1. AlN (wurtzite), Mg content 8.33% and Ti content 8.33% of cation sites, (0001) film, +2% epitaxial strain, one Al$_{40}$Mg$_4$Ti$_4$N$_{48}$ SQS supercell: GGA-PBEsol (remark: the same calculation in r2SCAN+rVV10 missed its lab check) electromechanical coupling kt² 20.0 %
2. gaseous Hf(MeCp)2Me(OMe), name: methoxo(methyl)bis(methylcyclopentadienyl)hafnium: ωB97M-V without VV10//ωB97X-D3(BJ) dipole moment 2.08 D
3. gaseous RuOI, name: iodooxoruthenium: ωB97M-V//ωB97X-D3(BJ) (remark: not checked against measurements; a ground state's spin is unsure; spin-contaminated) adiabatic ionization energy 8.93 eV
4. m-ZrO$_2$ (100) slab in vacuum (P21/c, 6 cation layers), 28 Å² surface cell, 2 H$_2$O added to each of the top and bottom faces: r2SCAN+rVV10 (remark: not checked against measurements; sensitive to the arrangement of H) magnitude of the difference between its faces' vacuum levels 0.00 eV, change in ionisation energy from the bare film (from the bulk band edge, mean of both faces) -0.99 eV
5. MoF(ads) + H(ads) → Mo(ads) + HF(ads) on Si-terminated Mo$_3$Si(110): r2SCAN+rVV10//rev-vdW-DF2 (remark: this method puts whole depositions too far uphill) reaction energy (each species adsorbed separately) 1.58 eV
6. epitaxial Ag strained to the in-plane lattice of Nb(100): r2SCAN+rVV10 biaxial misfit strain (positive if stretched) (against its own fcc (100)) 14.3 %, biaxial misfit strain (positive if stretched) (against bcc (100) at the same volume per atom) 1.8 %
7. SiH$_3$-covered Co/Si-terminated CoSi$_2$(110), surface cell area 1.21 nm²: optB88-vdW//rev-vdW-DF2 (remark: not checked against measurements) mean formation energy per adsorbate (0.8 per nm², against SiH4(g) and H2(g)) -0.95 eV, mean formation energy per adsorbate (2.5 per nm², against SiH4(g) and H2(g)) -0.97 eV, mean formation energy per adsorbate (3.3 per nm², against SiH4(g) and H2(g)) -0.97 eV, mean formation energy per adsorbate (4.1 per nm², against SiH4(g) and H2(g)) -0.96 eV, mean formation energy per adsorbate (4.9 per nm², against SiH4(g) and H2(g)) -0.96 eV, mean formation energy per adsorbate (5.8 per nm², against SiH4(g) and H2(g)) -0.82 eV
8. HfSiO$_4$ (I4$_1$/amd, no. 141), $\mathrm{Al_{i}}$ center: G0W0@r2SCAN + r2SCAN relaxation energies (remark: a lower state may be missing; an unsure finite-size correction; the host's gap may be too narrow; the carriers probably lie mostly on the host's atoms; not converged with the cell's size; not checked against measurements) transition level above valence band (+3/+1) 5.22 eV